First-principles data

Crystal; Space group; Case; Theory; Remark; Result
orthorhombic AlCo6Fe5(001) slab; Immm, no. 71; 17.9 Å film; PBEsol; -; surface energy 2.8 J/m2
monoclinic Pd7Mn3(100) slab; C2/m, no. 12; 6.8 Å film; PBEsol; not the ground state; net moment 1.4 μB/atom